Simulation summary

Within HSE06 ΔSCF on r2SCAN geometries, C on Al's site next to Zn on Al's site in alpha-Al2O3 (R-3c) (charge 0, atom: Zn with 6 O at 1.91 to 2.19 Å, part of the defect) (remark: such values missed their lab check, which had only other elements) is found to have a Zn 2p core-level binding energy shift relative to substitutional Zn on the Al site in charge state -1 of 0.80 eV.
Within RPBE-D3//r2SCAN+rVV10, Pt(MeCp)Me3 adsorbed on Si(100)-(2×1), with one Cl on each dimer atom (coverage 0.85 per nm², intact) (remark: not checked against measurements) is found to have an electronic adsorption energy ΔE_ads, exothermic negative of -0.49 eV.
the gas-phase dissociation In(EtCp)Me⁻ (rearranged) → InMe + EtCp⁻ was studied in ωB97M-V//ωB97X-D3(BJ) (remark: not checked against measurements), where its fragmentation energy at 0 K equals 1.23 eV.
Within HSE06 on r2SCAN geometries, a Ga atom (neighbours O at 1.83, 1.90, 1.95 and 2.32 Å; nearest metal Zn at 2.48 Å; 1.93 Å from the defect) with the most spin in its sphere at an O vacancy (charge +1; the missing O was bonded to 1 In, 1 Ga and 2 Zn; nearest metals Ga at 1.9 Å, Zn at 2.2 Å, Zn at 2.2 Å, In at 2.4 Å and In at 3.5 Å) in amorphous indium gallium zinc oxide with an atomic ratio of In:Ga:Zn = 3:2:1 (remark: not checked against measurements; a learned potential made the glass; it may ionize in a larger cell; this method's Ga and In couplings were 30 to 70% too small in two measured radicals; the isotropic part lacks core polarization; this form is never the stable one in HSE06) is found to have an a_iso for ⁶⁹Ga of 1327 MHz, a smallest-magnitude ⁶⁹Ga A-tensor principal value of 1264 MHz, a principal ⁶⁹Ga HFCC (middle in magnitude) of 1269 MHz and a ⁶⁹Ga hyperfine tensor eigenvalue of greatest magnitude of 1447 MHz.
Within LAK on r2SCAN geometries, a Ga atom (bonded to 4 O; 3.29 Å from the defect) at an O vacancy holding two H (charge 0; as two H on metals; the missing O was bonded to 3 Ga; nearest metals Ga at 1.6 Å, Ga at 2.0 Å, Ga at 2.1 Å, Ga at 3.5 Å and Ga at 3.5 Å) in amorphous gallium zinc oxide with an atomic Ga:Zn ratio of 5:1 (remark: such values missed their lab check; a learned potential made the glass) is found to have a gallium-71 quadrupolar coupling C_Q of 23.5 MHz.
the gas-phase reaction Al(nPr)3 → Al(nPr)2 + nPr was studied in a collision-limit estimate on ωB97M(2)//PBE0-D3(BJ) (remark: not checked against measurements), where its common logarithm of an upper bound on the high-pressure-limit rate constant in s⁻¹ at 200 °C equals -15.7, its common logarithm of an upper bound on the high-pressure-limit rate constant in s⁻¹ at 300 °C equals -9.2 and its common logarithm of an upper bound on the high-pressure-limit rate constant in s⁻¹ at 400 °C equals -4.7.
gaseous MoO(acac) (name: (acetylacetonato)oxomolybdenum) was studied in ωB97X-D3(BJ) (remark: a ground state's spin is unsure), where its Mo partial atomic charge (Hirshfeld) equals 0.62 e, its Hirshfeld charge of the lone O atom attached to the central Mo atom equals -0.40 e, its stockholder (Hirshfeld) charge of the coordinated acetylacetonate equals -0.23 e, its Hirshfeld spin population ρ_spin(Mo) equals 1.03, its net Hirshfeld spin population at the lone O ligand of the central Mo equals -0.02 and its Hirshfeld spin population on the acetylacetonato ligand equals -0.01.
A N_O-Zn_Ga pair in indium gallium zinc oxide (InGaZnO4) (P2/m, No. 10) (Ga and Zn ordered in rows, charge +3, spin 1/2, on the O site with 1 Ga and 3 In at a mean 2.15 Å, about C1 symmetry, nucleus: O with 1 N at 1.34 Å, 1 Zn at 2.10 Å and 1 In at 2.32 Å, 1.34 Å from the atom with the most spin) was studied in HSE06, where its net p-electron spin within the atom's projector augmented-wave sphere equals 0.137 electrons.
thermal ALD of Ru on Ru(0001) from Ru(acac)2(CO)2, then NH3, then H2 (doses: 10 Pa for 2 s then 100 Pa for 10 s then 100 Pa for 10 s, with 5 s purges, acac: acetylacetonate) was studied in a mean-field microkinetic model on optB88-vdW//rev-vdW-DF2 (worse than guessing on published processes) (remark: this model missed its lab check; the model has no sink for the precursor's carbon, so any that stays limits growth; no growth of Ru, with solid C favoured; that may be false, as this functional puts deposition too far uphill; not yet steady), where its net Ru deposition per ALD cycle at 100 °C equals 0.025 atoms/nm².
One Ne atom in densified amorphous SiO2 was studied in transition-state theory on rev-vdW-DF2 on r2SCAN+rVV10 geometries (remark: not checked against measurements; the glass is a bond-switching model; uncertain by an order of magnitude or more; a real film may be far more permeable), where its log10 of the permeability coefficient in mol/(m·s·Pa) at infinite dilution and 25 °C, median over 5 simulation cells equals -32.0, its log10 of the permeability coefficient in mol/(m·s·Pa) at infinite dilution and 200 °C, median over 5 simulation cells equals -25.4, its log10 of the permeability coefficient in mol/(m·s·Pa) at infinite dilution and 400 °C, median over 5 simulation cells equals -22.0 and its log10 of the permeability coefficient in mol/(m·s·Pa) at infinite dilution and 900 °C, median over 5 simulation cells equals -18.5.
Within r2SCAN ΔSCF on r2SCAN+rVV10 geometries, a C atom (bonded to 3 H and In, and to Mo of the surface) of intact adsorbed InMe3 on clean Mo(110) (coverage 0.89 per nm²) (remark: its lab check passed, but had no case like this; partly dissociated, with a bond stretched by over 18%; at best metastable, as a reacted form is lower) is found to have a C 1s binding energy (referenced to the Fermi level, calibrated to one measured line) of 283.14 eV.
Within HSE06-D3(BJ)//r2SCAN+rVV10, the etch step *InF2 + HCl(g) → *InF2-Cl + H (on 1 O) (HCl splitting its H-Cl bond) on fluorinated bixbyite In2O3(111), with 3.4 bridging F per nm² (1.78 nm² cell) is found to have a calculated electronic band gap of the thin slab prior to the step, with surface states included of 2.70 eV, an E_HOMO (slab, before reaction, vs. vacuum) of -7.98 eV, a lowest unoccupied orbital energy of the initial slab on the absolute vacuum scale of -5.27 eV and a calculated energy gap E_g of the thin slab with its surface states after reaction, before product desorption of 2.73 eV.